Calculated properties

When the reaction RhCl* → Rh* + Cl* on Rh(111) is calculated with rev-vdW-DF2, the Rh-Cl distance in the transition state (breaking bond) is 2.86 Å, the magnitude of the transition state's imaginary frequency (rigid slab) is 40 cm-1, the net Bader charge on the adsorbate in the transition state is -0.31 e and the zero-point correction to the forward barrier is -0.01 eV.